DFT results

[r2SCAN-L] Cs4KF5 (space group I4): electron effective mass m* = 0.45 mₑ
[r2SCAN] K2AgRhH6 (space group P-3m1): electron effective mass m* = 0.63 mₑ
[r2SCAN] GaPOSeS2 (space group P1): electron effective mass m* = 0.83 mₑ
[WC] KAlSbH (space group R3m): electron effective mass m* = 0.34 mₑ
[PBEsol] Y2Sc2InN5 (space group R3m): electron effective mass m* = 0.33 mₑ
[MS1] BaPdO3 (space group P6_3mc): electron effective mass m* = 1.68 mₑ
[r2SCAN] Sn2F3Cl (space group Cmcm): electron effective mass m* = 0.56 mₑ
[rVV10] Sb4S4I3Cl (space group Cm): electron effective mass m* = 0.39 mₑ
[r2SCAN] NaSrP (space group F-43m): electron effective mass m* = 0.24 mₑ
[HSE06] Cu3Al3SeS5 (space group P31m): electron effective mass m* = 0.23 mₑ
[PBEsol] Au2ZnSnS3Se (space group P1): electron effective mass m* = 0.32 mₑ
[r2SCAN] YSbO4 (space group I41/amd): electron effective mass m* = 0.43 mₑ
[PBEsol] YLuNbAsO8 (space group I-4m2): electron effective mass m* = 0.61 mₑ
[r2SCAN] Na2AlGaS4 (space group I-4): electron effective mass m* = 0.32 mₑ
[r2SCAN] SrAg2S2 (space group I41/amd): electron effective mass m* = 0.34 mₑ
[r2SCAN+D3(BJ)] Cd2HgZnSe4 (space group P3m1): electron effective mass m* = 0.06 mₑ